Calculated properties

Compound	Symmetry	Theory	Remark	Highest optical phonon frequency at Γ [1/cm]
IrAg7 intermetallic	Fm-3m	HISS	without LO-TO splitting	182
Be3 Hg1 S3 Se1	R3m	DFT (PBEsol)	without LO-TO splitting	638
Ga2BiSbO8	Cmmm	r2SCAN meta-GGA	without LO-TO splitting	760
Al3PSb2	P3m1	SevenNet-l3i5 (machine-learned potential)	without LO-TO splitting	394